Calculated properties

formula, case, method, remark, magnetic moment within the departing fragment's atomic spheres (at 183.32 fs) [μB], magnetic moment within the departing fragment's atomic spheres (at 240.32 fs) [μB], magnetic moment within the departing fragment's atomic spheres (at 306.18 fs) [μB]
reconstructed m-HfO2(001) (initially bare) with 5.7 per nm² of O→2 F substitutions, "recoil ejection of HfF from the surface, E_recoil = 12.41 eV applied to HfF as a whole along the outward surface normal, 3 Hf-O and 3 Hf-F surface bonds, Hf 1.69 Å below the topmost atom, 1.06 nm² cell, 0 K, single trajectory, desorbing fragment = kicked atoms and any ligands dragged along, minus those lost", r2SCAN molecular dynamics, "may be off, as the trajectory didn't conserve energy well", 0.00, 0.00, 0.00